DFT results

Formula  Space group  Case  Method  Result  experiment
TiMgK$_{2}$Si$_{2}$  No. 115  -  HSE06  computed smallest valence-to-conduction band separation at the same k-point 1.07 eV  -
AlB2-type hafnium diboride  No. 191  -  r2SCAN  compression modulus 257 GPa  bulk modulus 210 GPa (298 K, derived from measured Young's and shear moduli; common value for TiB2, ZrB2 and HfB2)
rhombohedral germanium(II) telluride  -  temperature: 600, bands: hse06, carriers: electrons, doping: 19  AMSET without the carriers' screening of phonons (r2SCAN's bands fitted to HSE06's, with spin-orbit coupling)  1/τ$_{POP}$ (electrons, pure crystal, 600 K) 29.6 per ps; thermoelectric power from AMSET for 10¹⁹ electrons/cm³ at 600 K -313 μV K⁻¹  -
TiGeWO$_{6}$  No. 9  -  r2SCANh  ΔH$_{f}$ -2.36 eV/atom  -
LiSbSe$_{2}$  No. 227  -  r2SCAN  optical dielectric constant 12.15; wavenumber of the lowest optical phonon at the Γ point -18 cm-1; highest Γ-point phonon frequency including LO–TO splitting 266 cm-1  -
CsSiI$_{3}$  No. 160  -  r2SCAN+rVV10  static ε$_{r}$ 13.6  -
AlPd$_{4}$Hf  No. 139  spin-orbit: if heavy  Ziman's formula (on r2SCAN's electron-phonon coupling, with PBEsol's spin-orbit correction)  temperature coefficient of the phonon-limited resistivity at 300 K (r2SCAN, with any spin-orbit correction) 0.361 % per K  -
CdK$_{2}$GeSe$_{2}$S$_{2}$  No. 42  -  r2SCANh  optical dielectric constant 4.54; wavenumber of the lowest optical phonon at the Γ point 66 cm-1; highest Γ-point phonon frequency including LO–TO splitting 388 cm-1  -